Calculated properties

formula, symmetry, functional, result
monoclinic LiCa2IO6, No. 14, HSE06 hybrid DFT, computed band gap Eg 5.02 eV
Sr3GdRhO6, R-3c, r2SCAN meta-GGA, magnetic moment 0.64 Bohr magnetons per atom
orthorhombic Mn2O3F, No. 38, r2SCAN+U, nearest-neighbour Mn–O distance 1.85 Å; nearest-neighbour Mn–F distance 1.97 Å
EuNb2V2O11, R-3m, r2SCAN meta-GGA, plasma energy ħω_p 0.78 eV; rms Fermi velocity ⟨v_F²⟩^(1/2) 0.77 ×10⁵ m/s; figure of merit ρ0λ 99.4 ×10⁻¹⁶ Ω m²; lowest free-carrier plasma energy 0.36 eV; largest principal value of ωp 0.92 eV; product of bulk resistivity and mean free path (ρ0λ) along the optimal axis 75.1 ×10⁻¹⁶ Ω m²